compound; space group; system; experimental value; functional; result
Ag5Zn; Pmmm; -; -; r²SCAN; "density 9.979 g/cm3; mean NN distance 2.823 Å; lattice constant a 2.892 Å; cell parameter along the b axis 4.028 Å; lattice constant c 8.639 Å; ⟨d_NN⟩ (Zn site, 12-fold coordination) 2.848 Å"
CsKLi2S2; P4mm; -; -; r²SCAN; "density 2.828 g/cm3; mean NN distance 2.779 Å; lattice constant a 4.359 Å; lattice constant c 7.727 Å; ⟨d_NN⟩ (S site, 4-fold coordination) 2.532 Å"
KLi5F6; C2/m; -; -; HSE06; "density 2.522 g/cm3; mean NN distance 1.938 Å; lattice constant a 5.292 Å; cell parameter along the b axis 9.410 Å; lattice constant c 5.258 Å; angle between the a and c axes of the conventional cell 109.2 °"
Mn3AgAs; P-4m2; -; -; PBEsol; "density 6.242 g/cm3; mean NN distance 2.461 Å; lattice constant a 4.212 Å; lattice constant c 5.212 Å; ⟨d_NN⟩ (Ag site, 8-fold coordination) 2.789 Å"
ZnB2SiO6; R-3; -; -; HSE06; "density 4.250 g/cm3; mean NN distance 1.491 Å; lattice constant a 4.495 Å; lattice constant c 14.14 Å; ⟨d_NN⟩ (Zn site, 6-fold coordination) 2.143 Å"
ordered Mg0.75Zn0.25Se; Amm2; -; -; r²SCAN; "density 3.714 g/cm3; mean NN distance 2.515 Å; lattice constant a 4.151 Å; cell parameter along the b axis 8.314 Å; lattice constant c 11.77 Å; ⟨d_NN⟩ (Mg site, 4-fold coordination) 2.563 Å"
CdMgZn3S2Te3; Cm; -; -; r²SCAN; "density 4.856 g/cm3; mean NN distance 2.464 Å; lattice constant a 13.96 Å; cell parameter along the b axis 4.249 Å; lattice constant c 10.29 Å; angle between the a and c axes of the conventional cell 119.1 °"
Y2PdSn3; Cm; -; -; r²SCAN; "density 7.320 g/cm3; mean NN distance 2.825 Å; lattice constant a 11.31 Å; cell parameter along the b axis 4.561 Å; lattice constant c 7.263 Å; angle between the a and c axes of the conventional cell 129.1 °"
CsKSbF6; P3m1; -; -; PBEsol; "density 4.187 g/cm3; mean NN distance 2.252 Å; lattice constant a 6.246 Å; lattice constant c 4.787 Å; ⟨d_NN⟩ (Sb site, 6-fold coordination) 2.047 Å"
BaPdInAl2; I4mm; -; -; r²SCAN; "density 5.719 g/cm3; mean NN distance 2.798 Å; lattice constant a 4.556 Å; lattice constant c 11.54 Å; ⟨d_NN⟩ (Al site, 2-fold coordination) 2.554 Å"
TaRu3; P6_3/mmc; -; -; r²SCAN; "density 13.84 g/cm3; mean NN distance 2.701 Å; lattice constant a 5.554 Å; lattice constant c 4.351 Å; ⟨d_NN⟩ (Ta site, 12-fold coordination) 2.740 Å"
BaMnSnSb; Cmcm; -; -; r²SCAN; "density 5.951 g/cm3; mean NN distance 2.988 Å; lattice constant a 5.016 Å; cell parameter along the b axis 18.68 Å; lattice constant c 5.154 Å; ⟨d_NN⟩ (Mn site, 5-fold coordination) 2.798 Å"
ordered CaS0.75Se0.25; Pm-3m; -; -; r²SCAN; "density 2.904 g/cm3; mean NN distance 2.884 Å; lattice constant a 5.767 Å; ⟨d_NN⟩ (Ca site, 6-fold coordination) 2.884 Å"
La6MoS12; R-3; -; -; HSE06; "density 4.349 g/cm3; mean NN distance 2.643 Å; lattice constant a 12.13 Å; lattice constant c 11.81 Å; mean first-shell distance ⟨R⟩ for the S site 2.752 Å"
MgGeTe2; P6_3mc; -; -; r2SCAN+rVV10; "density 4.592 g/cm3; mean NN distance 2.793 Å; lattice constant a 4.296 Å; lattice constant c 15.93 Å; mean first-shell distance ⟨R⟩ for the Te site 2.805 Å"
CdSnGeZnS4; Pm; -; -; r²SCAN; "density 4.388 g/cm3; mean NN distance 2.419 Å; lattice constant a 5.175 Å; cell parameter along the b axis 3.903 Å; lattice constant c 9.600 Å; angle between the a and c axes of the conventional cell 103.9 °"
SnCd2Te3; Pmn2_1; -; -; HSE06; "density 5.103 g/cm3; mean NN distance 2.842 Å; lattice constant a 4.503 Å; cell parameter along the b axis 16.32 Å; lattice constant c 6.432 Å; ⟨d_NN⟩ (Sn site, 4-fold coordination) 3.292 Å"
Ca2AgAuO4; C2/m; -; -; PBEsol; "density 6.901 g/cm3; mean NN distance 2.129 Å; lattice constant a 6.854 Å; cell parameter along the b axis 9.220 Å; lattice constant c 3.422 Å; angle between the a and c axes of the conventional cell 92.37 °"
PtPbF6; R-3; -; PtPbF6 (BaGeF6 type, R-3m): density = 7.98 g/cm³ (powder); r²SCAN; "density 6.805 g/cm3; mean NN distance 2.010 Å; lattice constant c 15.40 Å; ⟨d_NN⟩ (Pt site, 6-fold coordination) 1.944 Å"
HgCd2Te3; Pmn2_1; -; -; HSE06; "density 6.329 g/cm3; mean NN distance 2.841 Å; lattice constant a 4.644 Å; cell parameter along the b axis 13.93 Å; lattice constant c 6.558 Å; ⟨d_NN⟩ (Hg site, 4-fold coordination) 2.842 Å"
ordered W0.125Mo0.875; Cmmm; -; -; r²SCAN; "density 11.33 g/cm3; mean NN distance 2.728 Å; lattice constant a 6.313 Å; cell parameter along the b axis 8.908 Å; lattice constant c 4.458 Å; ⟨d_NN⟩ (W site, 8-fold coordination) 2.731 Å"
Ba2CaSnTe4; P2/m; -; -; PBEsol; "density 5.380 g/cm3; mean NN distance 3.259 Å; lattice constant a 8.113 Å; cell parameter along the b axis 4.676 Å; lattice constant c 8.137 Å; angle between the a and c axes of the conventional cell 109.3 °"
Na2Al2SSe3; C2; -; -; r²SCAN; "density 3.040 g/cm3; mean NN distance 2.440 Å; lattice constant a 11.35 Å; cell parameter along the b axis 6.559 Å; lattice constant c 6.482 Å; angle between the a and c axes of the conventional cell 123.4 °"
NiGa2Se4; P-42m; -; -; PBEsol; "density 5.455 g/cm3; mean NN distance 2.354 Å; lattice constant a 5.331 Å; lattice constant c 5.505 Å; ⟨d_NN⟩ (Ni site, 4-fold coordination) 2.326 Å"
Ta2CO; P-3m1; -; -; PBEsol; "density 14.57 g/cm3; mean NN distance 2.223 Å; lattice constant a 2.919 Å; lattice constant c 12.05 Å; ⟨d_NN⟩ (O site, 6-fold coordination) 2.307 Å"
Au5Cu; P-62m; -; -; r²SCAN; "density 17.38 g/cm3; mean NN distance 2.820 Å; lattice constant a 4.937 Å; lattice constant c 4.744 Å; ⟨d_NN⟩ (Cu site, 12-fold coordination) 2.859 Å"
FeRh4Ge3; P4/mmm; -; -; PBEsol; "density 10.41 g/cm3; mean NN distance 2.586 Å; lattice constant a 3.087 Å; lattice constant c 11.47 Å; ⟨d_NN⟩ (Rh site, 14-fold coordination) 2.784 Å"
K4Ba4As3P; P-43m; -; -; r²SCAN; "density 3.413 g/cm3; mean NN distance 3.343 Å; lattice constant a 7.763 Å; average distance from P to its 8 nearest neighbors 3.338 Å; average distance from As to its 8 nearest neighbors 3.369 Å"
TiV2C2N; C2; -; -; r²SCAN; "density 5.680 g/cm3; mean NN distance 2.074 Å; average distance from Ti to its 6 nearest neighbors 2.102 Å; average distance from V to its 6 nearest neighbors 2.087 Å"
K2LiAlH6; Fm-3m; -0.8% biaxial strain in the (001) plane; unstrained K2LiAlH6 (R-3m): density = 1.571 g/cm³; r²SCAN; "density 1.685 g/cm3; mean NN distance 1.996 Å; shortest Li nearest-neighbour distance 2.086 Å; longest Li bond length in the first coordination shell 2.140 Å; lattice strain Δd/d_0 of the (001) planes 0.676 %"
AuCu4; I4/mmm; -; -; r²SCAN; "density 11.79 g/cm3; mean NN distance 2.513 Å; lattice constant a 2.996 Å; lattice constant c 14.16 Å; mean first-shell distance ⟨R⟩ for the Cu site 2.683 Å"
RbMgAgTe2; I-4m2; -; -; r²SCAN; "density 4.868 g/cm3; mean NN distance 3.062 Å; lattice constant a 4.546 Å; lattice constant c 15.61 Å; ⟨d_NN⟩ (Rb site, 8-fold coordination) 3.879 Å"